Calculated properties

When SrNiCuSi [P-6m2] is calculated with SCAN, the average DOS within approximately ±0.2 eV of the Fermi level is 0.440 states/eV per atom.

We ran PET-OMat-S (machine-learned potential) on IrVO<sub>4</sub> [Cmmm, no. 65] and found that its volume is 10.7 Å3/atom.

When Rb3KH4 [Cmmm] is calculated with r2SCAN, the total (electronic + ionic) dielectric constant is 7.6.

When Sn<sub>2</sub>ZrC<sub>3</sub> [Imm2, no. 44] is calculated with evGW@r²SCAN, the theoretical minimum vertical band gap is 1.693 eV.

We ran PBEsol on BaMnSO [P21/m] and found that its volume is 19.0 Å3/atom.

When ordered LiCaBr<sub>0.5</sub>Cl<sub>2.5</sub> [P1, no. 1] is calculated with HSE06, the unit cell dimension a is 6.733 Å, the b-axis length is 6.774 Å, the lattice constant c is 7.232 Å, the mass density is 2.373 g/cm^3 and the avg. NN distance r<sub>NN</sub> is 2.524 Å.

We ran r2SCAN on triclinic magnesium pyrovanadate (-0.8% uniaxial strain parallel to [100]) and found that its distance from magnesium to the furthest atom in its first coordination sphere is 2.251 Å and its strain averaged over the two transverse directions is 0.301 %.

We ran PBEsol on Zn<sub>2</sub>MgS<sub>3</sub> [P3m1, no. 156] (pressurized to 2 GPa) and found that its theoretical band-gap energy is 2.37 eV.